Simulation summary

MoCl5 on fluorinated bixbyite In2O3(111) (3.4 bridging F/nm²), coverage 0.56 per nm², reacted: split into MoOCl4 (with O from the surface, on F and In) and Cl (on In), 1 Mo-Cl bond opened
functional: rev-vdW-DF2//r²SCAN+rVV10
remark: not checked against measurements; other products may be lower
E_ads for reactive adsorption from the gas phase (negative if exothermic): -2.93 eV

SiHMe3 adsorbed on bare monoclinic HfO2(001), coverage 0.95 per nm², reacted: split into SiC3H9 (on Hf and O) and H (on Hf), 1 Si-H bond opened
functional: ωB97M-V//r²SCAN+rVV10
remark: not checked against measurements; the surface is metastable, as it has a lower form; other products may be lower
E_ads for reactive adsorption from the gas phase (negative if exothermic): -2.40 eV